DFT results

## film of monoclinic Ga₄GeO₈ (001) on orthorhombic Ba₃P₄ (110), fit 2
r²SCAN+rVV10 with HSE06 band edges results
valence offset (film less substrate): -3.77 eV
conduction offset (film less substrate): -0.592 eV

## cubic CdS (110) covered by cubic PbF₂ (110)
r²SCAN+rVV10 results
work of separation: 0.682 J/m²
shortest distance across: 2.23 Å
interface dipole: -1.11 eV

## cubic LaAlO₃ (110) covered by trigonal Si₃N₄ (101̄0)
r²SCAN+rVV10 results
work of separation: 3.30 J/m²
shortest distance across: 1.65 Å
interface dipole: 3.27 eV

## orthorhombic MgNb₂O₆ (110) covered by hexagonal Ti₅Si₃ (101̄0)
r²SCAN+rVV10 results
remark: this method failed a lab check: work of separation
work of separation: 3.33 J/m²

## 2D heterostructure Mo₀.₅W₀.₅Se₂/WSeTe
r²SCAN+rVV10 with HSE06 band edges results
electron barrier from the lower sheet into the upper: -0.452 eV

## monoclinic SrAl₄O₇ (001) covered by orthorhombic Zn₂SnO₄ (100) [spinel (110)]
r²SCAN+rVV10 results
work of separation: 1.82 J/m²
shortest distance across: 1.75 Å
interface dipole: 0.156 eV

## cubic C (110) covered by orthorhombic Ag₂BaSnSe₄ (001)
r²SCAN+rVV10 results
shortest distance across: 2.02 Å

## P63/mmc Ta2GaC(0001) on P-6m2 WC(10-11)
r²SCAN+rVV10 results
work of separation: 5.65 J/m²
shortest distance across: 2.34 Å
contact potential: 0.858 eV

## Al₀.₅Sc₀.₅O₀.₉₁N₀.₃₉/4H-SiC gate stack
DFT (r2SCAN) results
remark: a learned potential made the glass
insulator density: 3.29 g/cm³
insulator's optical permittivity: 4.01

## film of triclinic Te₃SeO₈ (001) on monoclinic Y₂SiO₅ (201̄)
r²SCAN+rVV10 with HSE06 band edges results
valence offset (film less substrate): 0.440 eV
conduction offset (film less substrate): -2.20 eV

## Os solute in Ni at 600 K
DFT (r2SCAN) results
free energy of segregation to grain boundaries: -0.147 eV
segregation energy at the deepest site: -0.289 eV
volume added per dissolved atom: 4.32 Å³

## PbTiO₃/PbHfO₃ interface, (001) orientation, at the in-plane lattice constant of NdScO₃
a dielectric-dependent hybrid with spin–orbit coupling results
hole barrier from the first layer into the second: 0.264 eV
computed first layer's gap: 2.33 eV
computed second layer's gap: 3.10 eV